Calculated properties

Calculations on Sc3SbS2 [C2/c] with linear response in r2SCAN yield an electron-phonon coupling strength of 0.54.